Computed values

Q: What does PBEsol give for tetragonal Fe1 Ru2 Ta1 (P4/mmm)?
A: The calculated band gap is 0.0 eV.